Calculated properties

GGA-PBE gives a (001) film of TiSi (about 10 Å thick, with Sn for the outermost Si) a density of states within about 0.2 eV of the Fermi level of 0.580 states/eV per atom, a spin polarisation near the Fermi level of -7.07 % and a largest spin moment on one atom of 0.469 μB.
GGA-PBE predicts that ordered FeS0.5Se0.5 [No. 99] (remark: doubtful) has a density of states within about 0.2 eV of the Fermi level of 0.628 states/eV per atom and a mean Fermi velocity of 2.826 10⁵ m/s.
GGA-PBE predicts that a (0001) slab of Cu (ca. 15 Å thick) has a density of states within about 0.2 eV of the Fermi level of 0.336 states/eV per atom.
WC gives a (0001)-oriented 2H-Ag surface (thickness t = 14.5 Å) a density of states within about 0.2 eV of the Fermi level of 0.306 states/eV per atom.